[r²SCAN+rVV10] α-cristobalite SiO2(101) surface with 4.9 single silanol groups per nm², band of the bend of OH bonded to Si (mixed with the Si-O stretch of OH bonded to Si; motion of the slab's own bonds; 2 modes per cell) at the reacting site before the step O-H* + SiMe3(NMe2) → O-SiMe3* + HNMe2, 1.6 nm² surface cell: relative weight of the specified vibration in the band = 60 %
[r²SCAN+rVV10] otherwise H-covered Si(110), band of the wag of NH2 bonded to Si (mixed with the motion of the slab's own bonds; one mode per cell) at the reacting site after the step NH3(g) → NH2* + H* (at two bonded surface atoms (bare Si and bare Si)), 1.3 nm² cell (remark: the product may have lower forms): relative weight of the specified vibration in the band = 79 %